compound  case  theory  remark  result
a free-standing (010) film of 6 cation layers cut from polar orthorhombic (Pca21) Hf0.5Zr0.5O2  polar axis c, Hf and Zr in alternate planes, with 1 × (O added as a peroxide) on each face per 27 Å² cell  one-shot HSE06 on r2SCAN+rVV10 orbitals and geometries  not checked against measurements; the bare film is only metastable  E_ads per O bound as peroxide (vs. bare film + O₂, negative if favorable) 0.246 eV; ionisation energy change ΔIE from the bare film (bulk band-edge reference, two-face average) -0.01 eV
isolated slab with 6 metal-atom layers built from bulk non-polar Pbcn ZrO₂ in the (100) orientation  indexed on a 5.0 × 5.6 × 5.2 Å cell, with 2 H2O taken up on each face per 29 Å² cell  LDA on r2SCAN+rVV10 geometries  the same calculation in r2SCAN+rVV10 missed its lab check; the Pbcn crystal isn't quite a minimum; the bare film is only metastable  ΔE_ads per H₂O vs. the bare slab (exothermic if negative) -2.315 eV
a free-standing (112) film of 8 cation layers cut from tetragonal (P42/nmc) HfO2  indexed on a 3.6 × 3.6 × 5.2 Å cell, with 1 × (O replaced by NH) on each face per 36 Å² cell  PBEsol on r2SCAN+rVV10 geometries  not checked against measurements; the bare film is only metastable; it may have no barrier to the lower form; only metastable  energy per O-to-NH exchange on the clean film by reaction with NH₃ and loss of H₂O (products minus reactants) 0.591 eV